Simulation summary

- rocksalt-structured ZnS with substitutional Ca at a cation fraction of 50%, stress-free, one quasi-random Zn24Ca24S48 cell: r2SCAN+rVV10 mean q$_B$(Zn) 1.01 e, mean q$_B$(Ca) 1.50 e, mean q$_B$(S) -1.25 e
- zinc blende ZnO co-doped with 8.33% Na and 8.33% In on the cation sites, stress-free, one quasi-random Zn40Na4In4O48 cell: r2SCAN+rVV10 mean q$_B$(Zn) 1.28 e, mean q$_B$(In) 1.81 e, mean q$_B$(Na) 0.85 e, mean q$_B$(O) -1.28 e
- rock salt Zn0.67Mg0.33O with Ga on 8.33% of the cation sites and compensating vacancies on 4.17% of the cation sites, stress-free, one quasi-random Zn26Mg16Ga4O48 cell: r2SCAN+rVV10 mean q$_B$(Zn) 1.33 e, mean q$_B$(Mg) 1.75 e, mean q$_B$(Ga) 1.96 e, mean q$_B$(O) -1.47 e
- beryllium-doped ZnO, hexagonal BN-like polymorph with planarity enforced, 25% cation-site doping, clamped to the wurtzite phase's (0001) plane at -3% biaxial strain, one quasi-random Zn36Be12O48 cell: r2SCAN+rVV10 mean q$_B$(Zn) 1.29 e, mean q$_B$(Be) 1.75 e, mean q$_B$(O) -1.41 e
- rock-salt Zn$_{0.67}$Mg$_{0.33}$O with 4.17% Ge substitution and 4.17% compensating cation vacancies (both per cation site), stress-free, one quasi-random Zn28Mg16Ge2O48 cell: r2SCAN+rVV10 mean q$_B$(Zn) 1.33 e, mean q$_B$(Mg) 1.75 e, mean q$_B$(Ge) 2.48 e, mean q$_B$(O) -1.46 e
- layered hexagonal (held flat) Zn0.67Mg0.33O with Zr on 4.17% of the cation sites and compensating vacancies on 4.17% of the cation sites, stress-free, one quasi-random Zn28Mg16Zr2O48 cell: r2SCAN+rVV10 mean q$_B$(Zn) 1.30 e, mean q$_B$(Mg) 1.74 e, mean q$_B$(Zr) 2.57 e, mean q$_B$(O) -1.45 e
- Ca-doped zinc-blende Zn$_{0.67}$Mg$_{0.33}$O (16.7% of cations replaced), stress-free, one quasi-random Zn24Mg16Ca8O48 cell: r2SCAN+rVV10 mean q$_B$(Zn) 1.25 e, mean q$_B$(Mg) 1.73 e, mean q$_B$(Ca) 1.52 e, mean q$_B$(O) -1.46 e
- calcium-doped ZnO, hexagonal BN-like polymorph with planarity enforced, 25% cation-site doping, clamped to the wurtzite phase's (0001) plane at -3% biaxial strain, one quasi-random Zn36Ca12O48 cell: r2SCAN+rVV10 mean q$_B$(Zn) 1.25 e, mean q$_B$(Ca) 1.54 e, mean q$_B$(O) -1.32 e